First-principles data

compound  symmetry  observed  functional  energy of formation [eV per atom]
Y$_2$S$_3$ (diyttrium trisulfide)  #167  Y2S3 (P21/m): formation enthalpy -1180 kJ/mol (298 K)  r2SCAN+rVV10  -2.4
Na$_2$WMoO$_6$  #14  -  r2SCAN+U  -2.2
Cs$_3$AcPu$_2$Se$_6$  #12  -  r2SCAN+rVV10  -1.9
Mn$_6$Co$_5$Ga  #65  -  r2SCAN meta-GGA  -0.2